Simulation summary

## AlMe2(OiPr) adsorbed on α-cristobalite SiO2(101) with 4.9 F per nm², coverage 0.61 per nm², intact
RPBE-D3//r2SCAN+rVV10 results
remark: not checked against measurements; counts from the monomer, though the vapour can be largely dimers
adsorption energy (negative if bound): -0.83 eV

## a-InGaZnO<sub>4</sub> surface at a coverage of 6.9 OH/nm², band of the torsion of OH bonded to Ga (one mode per cell) at the reacting site after the step O-HfCl3* + H2O → O-HfCl2(OH)* + HCl (earlier: HfCl4 binds at O-H and loses Cl as HCl), in-plane cell area of 1.2 nm²
rev-vdW-DF2 results
remark: such values missed their lab check in r2SCAN+rVV10; one small patch, and a learned potential made the glass; other bonds also changed, which the equation doesn't show; the product may have lower forms
harmonic wavenumber: 448 cm-1

## Ti<sub>5</sub>Si<sub>3</sub> (space group P6<sub>3</sub>/mcm), migration of the F interstitial, along the [001] axis of maximum diffusivity
RPBE + harmonic transition-state theory on rescaled r2SCAN geometries and vibrations results
remark: not checked against measurements
log₁₀ D (D in m²/s) at 100 °C: -28.0
log₁₀ D (D in m²/s) at 400 °C: -18.5
log₁₀ D (D in m²/s) at 800 °C: -14.1
apparent activation energy of the diffusion coefficient at 400 °C: 1.58 eV
log10 of the diffusion pre-exponential factor D<sub>0</sub> (m²/s) at 400 °C: -6.7

## F–Si(100)(2×1) with one Si–F bond per dimer atom, surface F atom (bonded to Si, and to Zr of the adsorbate; 0.3 Å above the adsorbate-free surface's top heavy atom) beside intact adsorbed ZrCp(NMe2)3, at a coverage of 0.85/nm²
PBEsol ΔSCF on r2SCAN+rVV10 geometries results
remark: its lab check passed, but had no case like this; at best metastable, as a reacted form is lower
F 1s core-level binding energy (CLBE, from the surface's pre-adsorption vacuum level, aligned to one measured peak): 690.78 eV

## H diffusion along the coincidence interface of Cu(111) with Al-terminated α-Al2O3(0001), matched at 13:4 surface cells, rotated by 13.9°, Al2O3 strained by -4.2% and -4.2%
r²SCAN results
remark: this method missed its lab check; an idealized interface; the cell's two interfaces act on each other across the thin layer
E(substitutional H) − E(most stable H state there): 0.00 eV
interstitial H energy relative to the most stable H site there: 0.10 eV

## amorphous Al2SiO5, reaction Al-O + NH3 → Al-NH2 + H-O of one molecule with one Al-O bond, lowest found in a search over such bonds
r2SCAN+rVV10 results
remark: this method missed its lab check on reaction energies; a learned potential made the glass; the search is unsure in glasses with a metal; the attacked bond doesn't fully break
product-state energy with the free molecule plus empty glass as the zero of energy (negative = more stable): -1.21 eV

## hydroxylated monoclinic ZrO2(001), with 7.5 bridging OH per nm², band of the bend of OH bonded to two Zr (the 2nd highest in wavenumber of 4 such; 3 modes per cell) at the reacting site after the step O-H* + HfCl4 → O-HfCl3* + HCl, 1.1 nm² cell
GGA-PBEsol results
remark: not checked against measurements; the product may have lower forms; rough, from few k-points
IR band intensity per simulation cell (sum over both field directions parallel to the surface): 720 km/mol

## bare h-La<sub>2</sub>O<sub>3</sub>(0001), Cl atom (in ClH2Si; bonded to Si, and to La of the surface) of reacted SiH2Cl2 (split into ClH2Si (on La and O) and Cl (on La)), at a coverage of 0.83/nm²
PBEsol ΔSCF on r2SCAN+rVV10 geometries results
remark: its lab check passed, but had no case like this; other products may be lower; a little less sure, as it converged slowly
Cl 2p3/2 core-level binding energy (CLBE, from the surface's pre-adsorption vacuum level, aligned to one measured peak): 204.31 eV

## isolated slab with 6 metal-atom layers built from bulk P21/c Hf<sub>0.5</sub>Zr<sub>0.5</sub>O<sub>2</sub> in the (001) orientation, interleaved Hf and Zr planes, top and bottom surfaces each with 2 HF adsorbed per 27 Å² cell
r2SCAN+rVV10 results
remark: not checked against measurements; sensitive to the arrangement of H
mean bond length of F bound to 1 cation (at the face with the lower vacuum level): 1.98 Å
mean Bader charge of F bound to 1 cation (at the face with the lower vacuum level): -0.74 e

## a-In–Ga–Zn–O with cation ratio In:Ga:Zn = 3:1:2, O atom (bonded to 2 In and 2 Zn; 3.75 Å from the defect) at an O vacancy holding two H (charge 0; as two H on metals; the missing O was bonded to 4 In; nearest metals In at 2.1 Å, In at 2.2 Å, In at 2.5 Å, In at 2.5 Å and Ga at 3.6 Å)
r²SCAN results
remark: not checked against measurements; a learned potential made the glass; with the core hole its sign may differ
initial-state O 1s core-level binding energy shift relative to the O average in the defect-free film: 0.25 eV
initial-state O 1s core-level binding energy shift relative to the same atom in the defect-free structure: 0.30 eV

## Pt on Mo's site in amorphous MoN, mean over sites
r²SCAN results
remark: not checked against measurements; a learned potential made the glass
site-substitution energy against elemental bulk Pt and Mo: 2.43 eV

## InGaZnO<sub>4</sub> (space group R3m) with 4% Ti substitution on the In sublattice (4.9×10²⁰ cm⁻³), layered Ga/Zn ordering, periodically repeated neutral impurities, r2SCAN lattice of the pure host crystal, spin-orbit coupling not included
r²SCAN results
remark: not checked against measurements
E<sub>F</sub> − E<sub>CBM</sub>: 0.735 eV

## bixbyite In<sub>2</sub>O<sub>3</sub> (space group Ia-3), As atom occupying an O lattice site (As<sub>O</sub>), N↑ − N↓ equivalent to 0 μB at q = +5 and 1 μB at q = +4, higher-lying local minimum at q = +5
HISS results
remark: it has rearranged away from the named sites; one charge is never the lowest (negative U); an unsure charge correction; such values missed their lab check
E<sub>opt</sub> (vertical), electron photoionization to the conduction band from charge +4: 3.28 eV

## cubic Y2O3 (space group Ia-3), Al on Y's site next to N on O's site, charge -1, on the Y site with 6 O at 2.25 to 2.33 Å, atom: Al with 3 O at 1.87 to 1.94 Å and 1 N at 1.91 Å, part of the defect
r²SCAN results
ground-state Bader charge of Al: 2.45 e

## a-InGaO (In:Ga = 1:1), O atom (neighbours Ga at 1.89 Å (which has 5 O), Ga at 1.89 Å (5 O), In at 2.17 Å (6 O)), pristine, quenched model 8, 1 eV broadening, energies calibrated against the measured ZnO peak
LAK with a full core hole on r2SCAN geometries results
remark: not checked against measurements; a learned potential made the glass
oxygen K-edge photoabsorption cross section at peak 1 of 3: 1.12 Mb
O K-edge XANES peak height (absolute cross section, 2nd of 3 peaks): 0.63 Mb
O K-edge XANES intensity at the top of peak 3 of 3 (as a cross section): 0.80 Mb

## wurtzite AlN (space group P63mc), Si on Al's site next to Ti on Al's site, charge 0, spin 1, about C1 symmetry, nucleus: Al with 4 N at 1.84 to 1.90 Å, 3.16 Å from the atom with the most spin
r2SCAN on HSE06 geometries results
²⁷Al quadrupolar coupling constant: -3.47 MHz
local spin population from Voronoi analysis: 0.009 electrons